Q: What does DFT-PBEsol give for the (11-20) surface of TiMoN in P3m1 (7.5 Å film)?
A: The average DOS within approximately ±0.2 eV of the Fermi level is 0.676 states/eV per atom.

Q: What does LDA (VWN) give for the (111) facet of β-Co (thickness t = 4.0 Å)?
A: The average DOS within approximately ±0.2 eV of the Fermi level is 0.797 states/eV per atom, the near-EF spin polarization is -54.40 % and the maximum site-projected spin moment is 1.683 Bohr magnetons.

Q: What does DFT (LDA) give for LiTiO₂ in I4₁/amd?
A: The average DOS within approximately ±0.2 eV of the Fermi level is 0.304 states/eV per atom.

Task: estimate the SCC-DFTB (tight binding) result for the (0001) facet of hcp Ag (thickness t = 18.8 Å).
Answer: average DOS within approximately ±0.2 eV of the Fermi level 0.338 states/eV per atom